* Ti3TaC2As2 [P3m1, no. 156]: PET-OMat-S (machine-learned potential) elastic constant C44 156.7 GPa, Poisson's ratio (Hill average) 0.241, longitudinal speed of sound in a polycrystal 6.536 km/s, transverse speed of sound in a polycrystal 3.819 km/s, elastic Debye temperature 528.1 K
* HfNiSi2 [Pmn21, no. 31]: AM05 density of states within about 0.2 eV of the Fermi level 0.281 states/eV per atom
* CuAgBi [P63mc, no. 186]: PET-OMAD-S (machine-learned potential) (remark: doubtful: it relaxed to a cell whose proportions differ from the given one's by over 8%) shear modulus (Hill average) 4.11 GPa, Young's modulus (Hill average) 12.00 GPa, elastic constant C11 84.11 GPa, elastic constant C12 61.49 GPa, elastic constant C13 54.48 GPa, elastic constant C33 45.96 GPa
* BaMgAsH [P3m1]: DFT (r2SCAN) static dielectric constant 14.2
* YCuP [P-62m], on the lattice of YRuP: r2SCAN+SOC density of states within about 0.2 eV of the Fermi level 0.774 states/eV per atom
* RbK2CuSe2 [I4/mmm, no. 139]: DFT (r2SCAN) (remark: without LO-TO splitting) highest zone-center phonon frequency 335 cm-1
* ordered Hf1.75Zr0.25O [Cm, no. 8]: SevenNet-0 (machine-learned potential) volume 15.7 Å³/atom
* Cu2AlBSe4 [I-4, no. 82]: DFT (r2SCAN) static dielectric constant 9.5